Computed values

crystal & symmetry & case & method & result \\
\hline
SrLaCu₂As₂ (strontium lanthanum copper arsenide) & P3̄m1 & neutral strontium on the lanthanum site, 24-atom simulation cell & r2SCAN+SOC & electronic DOS in a window of about ±0.4 eV centered on the Fermi energy 0.313 states/eV per atom \\
Mn-Fe-Pt-Ni compound MnFe₂PtNi₁₂ & I4/mmm & - & GGA-PBEsol & electronic DOS in a window of about ±0.4 eV centered on the Fermi energy 1.032 states/eV per atom; degree of spin polarisation around EF -37.11 %; maximum spin magnetic moment on a single atom 3.376 μB \\